When a C_O center in monoclinic gallium oxide (-2 charge state, 4-fold coordinated O site, Cs symmetry) is calculated with HSE06 at r²SCAN's lattice, the ⟨d(C–Ga)⟩ over 2 Ga neighbors of the defect C is 1.892 Å.